Calculated properties

- B-Ta2O5, Cd replacing Ta (CdTa), chemical potentials referenced to the elemental phases: rev-vdW-DF2 with HSE06 band edges (remark: not checked against measurements) formation energy with the Fermi level at midgap 8.57 eV, equilibrium charge state for a mid-gap Fermi level -3 e
- amorphous 5:1:6 indium-gallium-zinc oxide, O atom (bonded to 2 In, 1 Ga and 1 Zn at 1.84 to 2.47 Å), pristine structure from quench run 4: r2SCAN with semicore states (remark: such values missed their lab check; a learned potential made the glass) ¹⁷O quadrupole coupling C_Q (eQV_zz/h) 3.05 MHz
- α-cristobalite SiO2(101) with 4.9 single silanols per nm², C atom (in CHNO; bonded to O and N, and to O of the surface) of reacted HNCO (turned into CH2NO2 (with OH from the slab, on Si)), coverage 0.61 per nm²: PBEsol ΔSCF on r2SCAN+rVV10 geometries (remark: its lab check passed, but had no case like this; other products may be lower) carbon 1s ionisation energy referred to the adsorbate-free surface's vacuum level after calibration against a single measured line 295.32 eV
- the reaction cyclo[C(CC)CCHCCHCH]* + O* → cyclo[C(CC)CCCCHCH]* + OH* on Ru(10-11): rev-vdW-DF2 stretched C-H bond length in the TS geometry (bond breaking) 1.45 Å, d(H–O) at the transition state for the incipient bond 1.18 Å, magnitude of the TS imaginary frequency with the slab atoms held fixed 1296 cm-1, Bader charge on the adsorbate in the transition state (net) -2.07 e, ΔE_ZPE‡ for the forward reaction -0.13 eV
- InGaZnO4 (space group P2/m, #10), interstitial N atom (N_{i}), ordered-cation model, N↑ − N↓ equivalent to 1 μB at q = +2 and 2 μB at q = +1, q = +2 not in its lowest-energy configuration but a metastable one: HISS (remark: one charge is never the lowest (negative U); this method missed its lab check) (2+/1+) defect level above the top of the valence band 1.09 eV, (2+/1+) defect level below the bottom of the conduction band 2.95 eV
- near-interface H interstitial in SiO2/Si(110), 0.2 Å into the Si from interface 1, bonded to 1 Si at charge +1, bonded to 1 Si at charge -1: HSE06 (remark: one site in one model; this method missed its lab check) a_iso (29Si, atom with the most spin, q = 0) -352.0 MHz
- a 4-atom Sn cluster on monolayer MoS2, lowest form found, unreacted with the surface: rev-vdW-DF2 (remark: the same calculation in r2SCAN+rVV10 missed its lab check; the program warned about an electronic state) mean adsorption energy per atom relative to free atoms (positive = exothermic) 2.54 eV
- Re-doped 2H-MoSe2 (P63/mmc, 12.5% of Mo sites substituted, 2.0×10²¹ cm⁻³), layered bulk crystal, periodic neutral dopants, pristine r2SCAN+rVV10 cell, no SOC: TASK on r2SCAN+rVV10 geometries (remark: not checked against measurements) mean energy of the majority-spin Re d level in the conduction band (above the valence band edge) 1.25 eV, bottom of the majority-spin Re d level in the conduction band (above the valence band edge) 0.800 eV, top of the majority-spin Re d level in the conduction band (above the valence band edge) 1.50 eV, filling of the majority-spin Re d level in the conduction band 42 %, share on Re of the majority-spin Re d level in the conduction band 33 %